Si–O bond cleavage in Si(OH)F2-OSiH3 (a cluster model of SiO2) by H3PO4 in aqueous solution, etchant at 1 mol/L, no additional explicit waters, associative path | r2SCAN-D4/SMD//B3LYP-D4 (remark: this method missed its lab check) | maximum Gibbs energy rise from the reactants or any minimum to a later transition state at 25 °C 51.4 kJ/mol | log10 of the per-bond transition state theory rate in s⁻¹ at 25 °C in 1 M etchant 3.8